DFT results

Crystal; Case; Theory; Remark; Electronic energy of the doublet relative to the quartet [eV]
gaseous Re(O)Me⁻; quartet, anion of: methyloxorhenium; B2GP-PLYP-D3(BJ)//ωB97X-D3(BJ); a ground state's spin is unsure; -0.04